Simulation summary

We ran PBEsol on r²SCAN+rVV10 geometries on Ruddlesden-Popper Sr3Ti2O7 with 1 K for Sr and 1 Ta for Ti in 2 formula units (lowest arrangement found, stress-free, space group Amm2, the ideal Ruddlesden-Popper cell's axes a ≤ b) (remark: not checked against measurements) and found that its mean Born effective charge of O along a is -3.00 e, its mean Born effective charge of O along b is -3.00 e and its mean Born effective charge of O along c is -2.68 e.